When the (10-15) face of barium yttrium magnesium antimonide Ba<sub>2</sub>YMgSb<sub>3</sub> (P6<sub>3</sub>/mmc) is calculated with r²SCAN, the surface energy σ is 0.66 J m⁻².
We ran r²SCAN on pyrochlore Ca<sub>2</sub>Ir<sub>2</sub>O<sub>7</sub> and found that its net spin moment is 0.08 μ_B/atom.
When Zn<sub>2</sub>AlPSe<sub>2</sub> (Cmc2<sub>1</sub>) is calculated with r²SCAN+rVV10, the density is 4.42 g/cc, the energy above the lowest-energy combination of other phases is 16 meV/atom and the cohesive energy is 3.46 eV atom⁻¹.
When the vanadium boride V<sub>3</sub>B<sub>8</sub> (C2/m) is calculated with GGA-PBEsol, the compression modulus is 284 GPa.
We ran r²SCAN on CdZnSiTe<sub>2</sub>Se<sub>2</sub> (C2) and found that its E<sub>form</sub> is -0.50 eV atom⁻¹.
When Y7Cu2P3S5 (P3m1) is calculated with r²SCAN, the E<sub>form</sub> is -1.86 eV atom⁻¹.
When ordered In<sub>0.8</sub>Al<sub>0.2</sub>N (Cmc2<sub>1</sub>) is calculated with r²SCAN+rVV10, the E<sub>form</sub> is -0.44 eV atom⁻¹.
We ran r²SCAN on Na<sub>4</sub>CaCd<sub>12</sub>In<sub>12</sub> intermetallic (I-43m) and found that its density is 6.79 g/cc, its cohesive energy is 1.79 eV atom⁻¹ and its DOS at the Fermi level is 0.34 per eV per atom.
We ran r²SCAN on TlCu3S2 (P-3m1) (temperature: 300) and found that its lattice thermal conductivity along the most conductive direction at 300 K (BTE, r2SCAN) is 1.03 W/mK, its mean κ<sub>lat</sub> at 300 K with no phonon–isotope scattering (r2SCAN phonon BTE) is 0.84 W/mK, its four-phonon scattering fraction for heat-carrying modes at 300 K from the Boltzmann transport equation with r2SCAN is 26.6 %, its Λ<sub>50</sub> at 300 K (phonon BTE, r2SCAN) is 2.8 nm, its lattice contribution to the thermal conductivity along a at 300 K (Boltzmann transport, r2SCAN functional) is 1.03 W/mK and its BTE-calculated b-direction phonon thermal conductivity κ<sub>ph</sub> at 300 K in r2SCAN is 1.03 W/mK.
We ran r²SCAN+rVV10 on SiS (Cmc21) and found that its E<sub>form</sub> is -0.49 eV atom⁻¹.
When Cs<sub>2</sub>ZnSF<sub>2</sub> (Pnma) is calculated with HSE, the net spin moment is 0.00 μ_B/atom.
We ran r²SCAN on TlCuCd<sub>2</sub>Sb<sub>2</sub>S<sub>6</sub> (I-42m) and found that its E<sub>form</sub> is -0.51 eV atom⁻¹.